Within r2SCAN, Zr2Ni3Si4 (Cmce, no. 64) is found to have a magnetic moment of 0.00 μB per atom.

Within r2SCAN, GaAlO3 (R32) is found to have a shear modulus of 129 GPa and a Young's modulus of 330 GPa.

Cu29Se4 (P4mm, no. 99) was studied in r²SCAN+rVV10, where its density equals 8.37 g/cm³, its energy above competing phases equals 31 meV/atom, its cohesive energy equals 3.97 eV/atom and its states at Fermi level equals 0.34 per eV per atom.

Be2GaAlSbAsTe2 (R3m, no. 160) was studied in r²SCAN+rVV10, where its volume equals 24.1 Å³ per atom.

Within r2SCAN, Co16Ni13 (I-43m, no. 217) is found to have a largest atomic moment of 2.02 μB, a magnetisation of 1.44 T, a size of the spin polarisation at Fermi level of 69 % and a lead of parallel spins over the best other order of 81 meV per magnetic atom.

MoSi6PSe8S8 (P1, no. 1) was studied in r²SCAN+rVV10, where its density equals 3.21 g/cm³, its energy above competing phases equals 122 meV/atom and its cohesive energy equals 4.00 eV/atom.

Within r²SCAN+rVV10, CsNbWO5F2 (P1, no. 1) is found to have a shear modulus of 25 GPa and a Young's modulus of 63 GPa.

Within r2SCAN, RhPtSb2 (P-6m2, no. 187) is found to have a bulk modulus of 147 GPa.

V2S3 (P21/m) was studied in r2SCAN, where its largest atomic moment equals 1.62 μB, its magnetisation equals 0.00 T and its lead of parallel spins over the best other order equals -26 meV per magnetic atom.

Within r²SCAN+rVV10, the (11-1) surface plane of ordered Cd0.5Zn0.5Te0.75Se0.25 (C2, no. 5) is found to have a semilocal electron affinity of 4.08 eV and a semilocal ionisation energy of 5.48 eV.

A neutral Si monovacancy in La4Si4O13 (P-1, no. 2) (Si-rich) was studied in r2SCAN, where its formation energy equals 0.70 eV.

Within r2SCAN, interstitial He in Zr13N15 (C2/m) is found to have a binding energy of one added He atom of -0.69 eV, a volume that one added He atom takes up of 1.6 Å³ and a change of the cell's net moment with one He atom added of 0.00 μB.

The (010) surface plane of SmAu4Si2 (Cmmm, no. 65) was studied in r2SCAN, where its work function equals 4.30 eV.

Within r²SCAN+rVV10, ordered Hg0.45Cd0.45Zn0.1Te0.2S0.8 (P2, no. 3) is found to have a bulk modulus of 57 GPa.

Within r2SCAN, V2Mo4N7 (P6_3mc, no. 186) is found to have a density of 7.94 g/cm³, an energy above competing phases of 86 meV/atom, a cohesive energy of 5.76 eV/atom and a states at Fermi level of 0.24 per eV per atom.

Zn15SiSe6S10 (R3m, no. 160) was studied in r²SCAN+rVV10, where its volume equals 20.8 Å³ per atom.

Zn3Sn(CN2)4 (C2, no. 5) was studied in G0W0 with spin-orbit coupling, where its theoretical band gap equals 4.36 eV.

Hf2W3N6 (P63/mcm) was studied in r2SCAN, where its theoretical band gap equals 0.00 eV.

KPt4Zn2 (P4/mmm, no. 123) was studied in r2SCAN, where its theoretical band gap equals 0.00 eV.

Ti2W2AlC3 (P6_3/mmc, no. 194) was studied in r2SCAN, where its density equals 9.43 g/cm³, its energy above competing phases equals 8 meV/atom, its cohesive energy equals 7.05 eV/atom and its states at Fermi level equals 0.36 per eV per atom.

Within r2SCAN, spinel GaV2O4 (Fd-3m, no. 227) is found to have a mean surface energy of the equilibrium shape of 1.35 J/m², a flatness of the equilibrium shape of 1, an elongation of the equilibrium shape of 1 and a formation energy of a 5 nm particle of -2.305 eV per atom.

La2Sn2O7 pyrochlore was studied in r2SCAN, where its electronic permittivity by r2SCAN equals 4.19.

Within r2SCAN, the (001) surface plane of TiV2Ru2 (I4/mmm, no. 139) is found to have a surface energy of 2.99 J/m².

Within r2SCAN, the (310) surface plane of MgPd4 (I4/m, no. 87) is found to have a surface energy of 1.64 J/m².